HfZrSSe2Te (#1) was studied in r2SCAN+D3(BJ), where its mean bond length at the Hf site for 6-fold coordination equals 2.691 Å.
HfTi2Te3H6 (#8) was studied in r2SCAN, where its mean bond length at the Hf site for 6-fold coordination equals 2.100 Å and its mean bond length at the Ti site for 6-fold coordination equals 2.071 Å.
Within r2SCAN, Hf2TiTe3H6 (#8) is found to have a mean bond length at the Hf site for 6-fold coordination of 2.112 Å and a mean bond length at the Ti site for 6-fold coordination of 2.101 Å.
Within PBEsol, Pb2HfZrO6 (P1) is found to have a mean bond length at the Hf site for 6-fold coordination of 2.088 Å.
Within HSE06, Sr2HfZr2O8 (C2/m) is found to have a mean bond length at the Hf site for 6-fold coordination of 2.092 Å and a mean bond length at the Zr site for 6-fold coordination of 2.115 Å.
Within r2SCAN, Sc3Hf2ZrP6 (#12) is found to have a mean bond length at the Hf site for 6-fold coordination of 2.626 Å and a mean bond length at the Zr site for 6-fold coordination of 2.647 Å.
Hf3S4Se2 (Cm) was studied in r2SCAN+D3(BJ), where its mean bond length at the Hf site for 6-fold coordination equals 2.583 Å.
HfZr3S8 (Pm) was studied in r2SCAN+D3(BJ), where its mean bond length at the Hf site for 6-fold coordination equals 2.544 Å and its mean bond length at the Zr site for 6-fold coordination equals 2.562 Å.
HfZr2S2Se2Te2 (#8) was studied in r2SCAN+D3(BJ), where its mean bond length at the Hf site for 6-fold coordination equals 2.648 Å and its mean bond length at the Zr site for 6-fold coordination equals 2.744 Å.